Simulation summary

1. amorphous InGaZnO4, O atom (bonded to 1 In and 2 Ga; 2.61 Å from the defect) at an O vacancy holding two H (charge +2; as one H on metal and a hydroxyl; the missing O was bonded to 2 In, 1 Ga and 1 Zn; nearest metals In at 2.0 Å, Zn at 2.1 Å, Ga at 2.3 Å, In at 2.8 Å and Zn at 3.2 Å): HSE06 on r2SCAN geometries (remark: such values missed their lab check; a learned potential made the glass) quadrupole coupling C_Q of ¹⁷O 6.60 MHz